{"compound": "single Mo adatom on Ru(0001) with Mn in a quarter of its top layer", "method": "PBEsol", "remark": "the added element's arrangement is assumed", "nearest Ru neighbor distance at the minimum-energy binding site [Å]": 2.33, "Δz from the clean surface's topmost atom, at the most stable binding site [Å]": 1.67, "Bader charge at the most stable site [e]": 0.43, "abs(ms) of the adatom from Hirshfeld partitioning, lowest-energy adsorption site [μB]": 0.03}